intermetallic IrPd₂Al₄ (space group Cmmm)
functional: rev-vdW-DF2
formation energy per atom: -0.80 eV/atom

intermetallic Au₃PtGa₄ (space group P4/mmm)
functional: r2SCAN+SOC
formation energy per atom: -0.12 eV/atom

beryllium mercury zinc sulfide BeHgZn₂S₄ (space group R3m)
functional: HSE06 hybrid DFT
formation energy per atom: -0.76 eV/atom

gold silver bromide AuAgBr₆ (space group R3̄)
functional: DFT (PBEsol)
formation energy per atom: -0.22 eV/atom

RaP₂O₆ (space group P3̄1m)
functional: SCAN+rVV10
formation energy per atom: -2.57 eV/atom

tantalum nickel silicide TaNi₂Si₂ (space group I4/mmm)
functional: r2SCAN+rVV10
formation energy per atom: -0.53 eV/atom

SrIrSn (space group P4/nmm)
functional: DFT (PBEsol)
formation energy per atom: -0.48 eV/atom

vanadium bismuth telluride VBiTe (space group Pmn2₁)
functional: SevenNet-0 (machine-learned potential)
remark: not the ground state
formation energy per atom: -0.08 eV/atom

titanium molybdenum silicide Ti₂MoSi₂ (space group C2/m)
functional: r2SCAN meta-GGA
formation energy per atom: -0.34 eV/atom

Zr₂Ti₂GeSi (space group P4mm)
functional: rVV10
formation energy per atom: -0.68 eV/atom

intermetallic TiCu₂ (space group P6/mmm)
functional: SOGGA11
formation energy per atom: -0.09 eV/atom

LaAu4In2 (space group I4/mmm)
functional: HSE06 hybrid DFT
remark: doubtful: it includes the strain energy of another functional's geometry
formation energy per atom: -0.56 eV/atom

CaCuN (space group P42/mmc)
functional: PET-MAD-S 1.6 (machine-learned potential)
formation energy per atom: -0.67 eV/atom

Cd₃PBrI₂ (space group Pm)
functional: PBEsol+D3(BJ)
remark: doubtful: it includes the strain energy of another functional's geometry
formation energy per atom: -0.56 eV/atom

LaYAl2 (space group P4/mmm)
functional: PET-OMat-S (machine-learned potential)
formation energy per atom: -0.40 eV/atom

LaYNb2O8 (space group I-4)
functional: r2SCAN+D3(BJ)-ATM
formation energy per atom: -3.45 eV/atom